PbHgSeTe (space group P3m1) (on the lattice of CdHgSeTe) was studied in PET-OMat-S (machine-learned potential) (remark: doubtful: a control may not isolate what it is meant to, or may not be quite as described; without LO-TO splitting), where its highest phonon wavenumber at q = 0 (without LO–TO splitting) equals 161 cm^-1.